First-principles data

Formula & Space group & Theory & Magnetic moment [μB/atom] \\
\hline
K6NaGeO3(PO4)S & P21 & hybrid DFT (HSE06) & 0.00 \\